Calculated properties

GFN1-xTB (tight binding) gives In4As3P in P-43m a volume of 28 Å³/atom.
GGA-PBE predicts that Al5Sb2PAs2 in Cm has a mean electron mass of 0.34 m_e.
DFT-LDA predicts that MnCo(11-20) in P-6m2 (7.3 Å thick film) (remark: doubtful) has a density of states within about 0.2 eV of the Fermi level of 2.007 states/eV per atom.
GGA-PBEsol predicts that an In substitutional on Al in AlGa3O6 in R3 (on 1 of 4 sublattice sites) has a lattice constant a of 4.993 Å, a lattice constant c of 13.45 Å, a mean distance from the doped site to its 6 nearest neighbours of 2.125 Å and a change in volume per atom of 2.905 %.
GGA-PBEsol gives ilmenite-type magnesium metagermanate(10-11) in R-3 (8.2 Å thick film) a surface energy of 1.8 J/m2.
GGA-PBEsol gives the (001) surface of B20 NiSi in P213 (6.7 Å film) a density of states within about 0.2 eV of the Fermi level of 0.370 states/eV per atom.
r2SCAN+rVV10 predicts that a substitutional Se dopant (site 1 of 2) in tellurium in P4/mmm (Se doping level: 12.5%) has a density of states within about 0.4 eV of the Fermi level of 0.526 states/eV per atom.
GGA-PBE gives Fe3Sn(0001) in P63/mmc (8.5 Å thick film) a net moment of 1.7 μB/atom.
vdW-DF-cx predicts that a P substitutional on S in Mg2SSe in C2/m (-2.4% biaxial strain in the (11-20) plane (cubic {110}), 1 in 9 substituted) has a net spin moment of the cell of 0.910 μB and a largest spin moment on one atom of 0.434 μB.
GGA-PBE predicts that LaScO3 in R-3c has an energy of formation of -3.5 eV/atom.
DFT-LDA predicts that a sheet of As4Se5S (remark: doubtful: it relaxed to a cell whose proportions differ from the given one's by over 8%) has an ionization energy of 5.1 eV.
GGA-PBE predicts that a neutral Si-on-Sn antisite defect in Sn2GeSi3N8 in Imm2 (28-atom cell, chemical potentials of the pure elements) has a defect formation energy of -3.4 eV.